| Formula | Symmetry | Theory | Remark | ΔH$_{mix}$ relative to CsBrF$_{6}$ (R$\bar{3}$m) and RbBrF$_{6}$ (R$\bar{3}$m) [meV atom⁻¹] |
|---|---|---|---|---|
| CsRbBr$_{2}$F$_{12}$ | R$\bar{3}$m | r2SCANh | doubtful: it includes the strain energy of another functional's geometry | 1.542 |